r2SCAN ΔSCF on r2SCAN+rVV10 geometries gives a C atom (bonded to O and Ru) of intact adsorbed tricarbonyl(2,3-dimethylbutadiene)ruthenium on Mo(110), with half a layer of O in threefold hollows (2×1) (coverage 0.89 per nm²) (remark: its lab check passed, but had no case like this; at best metastable, as a reacted form is lower) a C 1s BE (vs. E_F, one-point calibration to experiment) of 286.55 eV.
r²SCAN gives GaAs (F-43m) with Zn on 1.56% of the Ga sites (3.4×10²⁰ cm⁻³) (periodic array of neutral dopants, at the undoped r2SCAN lattice, no spin-orbit coupling) (remark: not checked against measurements) a L-valley energy relative to the conduction band minimum in the undoped host of 0.410 eV and a shift of the L-point conduction band valley relative to E_C after doping of -0.003 eV.
transition-state theory on r2SCAN+rVV10 (no better than guessing on published processes) gives the initial uptake of tricarbonyl(trimethylenemethane)ruthenium after the inhibitor aniline (100 Pa; a full layer wherever it stays) on TiN(100) (bare) vs. a-Si3N4 (NH2: 4.3 nm⁻², NH: 4.3 nm⁻²) (precursor at 10 Pa) (remark: this method missed its lab check on sticking probabilities; first steps on ideal surfaces, not a film's selectivity; one patch of a glass that a learned potential made; the limits are for a further step that takes 1 s or no time; the slab has a lower form; this approach missed its lab check on selectivity; uptake on TiN(100) is rough) a lower limit of lg(r_TiN(100)/r_Si3N4) at 150 °C of -46.6, a lower limit of lg(r_TiN(100)/r_Si3N4) at 250 °C of -38.1, a lower limit of lg(r_TiN(100)/r_Si3N4) at 350 °C of -32.2, an upper bound on log10(r_TiN(100)/r_Si3N4) at 150 °C of -42.6, an upper bound on log10(r_TiN(100)/r_Si3N4) at 250 °C of -33.0 and an upper bound on log10(r_TiN(100)/r_Si3N4) at 350 °C of -28.1.
r2SCAN + a Boltzmann size-effect model predicts that tetragonal Ta2Be intermetallic [No. 140] (averaged over orientations, single crystal with fully diffuse surfaces) (remark: not checked against measurements; its bulk resistivity comes from a calculation that missed its lab check) has a ρ(295 K) of a square wire, w = h = 5 nm of 56.3 μΩ-cm, a ρ(295 K) of a square wire, w = h = 10 nm of 43.4 μΩ-cm, a ρ(295 K) of a square wire, w = h = 20 nm of 37.2 μΩ-cm and a ρ(295 K) of a square wire, w = h = 50 nm of 33.7 μΩ-cm.